DFT results

A (101) slab of Al2Cu4Y [I4/mmm] (7.9 Å thick) was studied in HISS (remark: doubtful), where its workfunction equals 4.9 eV.
The (100) surface of TiAgIn [C2/m] (7.1 Å film) was studied in PBEsol, where its workfunction equals 4.2 eV.
Within r²SCAN+D3(BJ)-ATM+SOC, a (11-20) slab of Zn7AuPt2 [P3m1] (6.4 Å thick) is found to have a workfunction of 4.5 eV.
A (101) slab of Au4PtSc5 [P4/mmm] (6.6 Å thick) was studied in HSE06, where its workfunction equals 3.3 eV.
Within BEEF-vdW, a (001) slab of Al7Ag4 [C2/m] (13.1 Å thick) is found to have a workfunction of 4.5 eV.
A (001) slab of VFrTe2 [C2/c] (11.3 Å thick) was studied in r²SCAN+D3(BJ) (remark: doubtful: the cell's symmetry or starting geometry may have kept it from a lower structure), where its workfunction equals 4.1 eV.
A (11-20) slab of CoAl (cobalt aluminide) [P3m1] (6.7 Å thick) was studied in HSE03, where its workfunction equals 4.3 eV.
Within r²SCAN+rVV10, a (010) slab of Fe3Cr5 [Cmmm] (5.9 Å thick) (remark: doubtful) is found to have a workfunction of 4.9 eV.
A (11-20) slab of Zn2Au2LaMg [P-3m1] (4.5 Å thick) was studied in r2SCAN, where its workfunction equals 4.0 eV.
A (10-10) slab of ZnTi2N MAX phase (12.9 Å thick) was studied in GAM, where its workfunction equals 3.8 eV.
Within PBEsol, a (100) slab of AlCo3Ti2 [Cmmm] (4.1 Å thick) is found to have a workfunction of 4.4 eV.
Within HSE06, a (010) slab of Al5CuRh6 [Cmmm] (18.8 Å thick) is found to have a workfunction of 4.8 eV.
Within LDA, a (010) slab of Ir2YB2 [Fddd] (6.9 Å thick) is found to have a workfunction of 4.6 eV.
Within PBEsol, the (10-10) surface of NaLiNb2Se4 [P-3m1] (9.1 Å film) is found to have a workfunction of 4.1 eV.
Within HSE06, a (010) slab of ZnAg2CaF8 [C2/m] (10.3 Å thick) is found to have a workfunction of 7.7 eV.
Bi substituting for Te in a sheet of MoSeTe (1 in 12) was studied in LDA (remark: doubtful), where its workfunction equals 5.0 eV.
A (010) slab of CoFeLa2CGe2 [Cm] (8.0 Å thick) was studied in PBEsol, where its workfunction equals 3.8 eV.
Within r²SCAN+SOC, a (010) slab of SnSi3C [Imm2] (5.6 Å thick) is found to have a workfunction of 4.6 eV.
The (11-20) surface of CaLaNi4Ge2 [P-6m2] (8.1 Å film) was studied in r2SCAN, where its workfunction equals 3.7 eV.
A (10-10) film of Ni2YGe (around 10 Å in thickness, indices relative to the ordered structure's axes, outermost Ni exchanged for Co) was studied in r2SCAN (remark: doubtful), where its workfunction equals 3.3 eV.
Within HSE12, a (10-10) slab of La2BaSe3 [P-3m1] (3.8 Å thick) is found to have a workfunction of 3.0 eV.
Within vdW-DF2, a (11-20) film of Pd3Mg2Sb (around 9 Å in thickness, indices relative to the ordered structure's axes, outermost Mg exchanged for Cd) is found to have a workfunction of 4.7 eV.
A (110) slab of Pd3Hf5 [P4/mmm] (11.4 Å thick) was studied in rev-vdW-DF2, where its workfunction equals 4.1 eV.
A (001) slab of PdLa2Ca [Pnma] (9.6 Å thick) was studied in vdW-DF3-opt1, where its workfunction equals 3.2 eV.
Within PBEsol, the (010) surface of Y6Bi3TeSe2 [C2/m] (12.8 Å film) is found to have a workfunction of 3.4 eV.
Within HSE06, a (100) slab of ZnAu5Sr [I-4m2] (7.1 Å thick) is found to have a workfunction of 4.4 eV.
Se-site Cl (ClSe) in a sheet of Mo2SSeTe2 (1 out of 6) was studied in LDA (remark: doubtful), where its workfunction equals 4.1 eV.
Within LDA, a (010) slab of Au6PdMg2 [C2/m] (7.9 Å thick) is found to have a workfunction of 4.8 eV.
A (110) slab of Zn2PdTa [P4/mmm] (6.1 Å thick) was studied in optB86b-vdW (remark: doubtful: the k-mesh, or the interpolation on it, may be too coarse), where its workfunction equals 4.6 eV.
A (10-10) slab of InAu [P6_3/mmc] (3.7 Å thick) was studied in r²SCAN+SOC, where its workfunction equals 4.1 eV.
Within r2SCAN, the (110) surface of TiVZn4 [P4/mmm] (9.6 Å film) (remark: doubtful: the cell isn't fully relaxed) is found to have a workfunction of 4.1 eV.
A (100) slab of Ga2NbTa2 [P4/mbm] (13.7 Å thick) was studied in HSE06, where its workfunction equals 4.3 eV.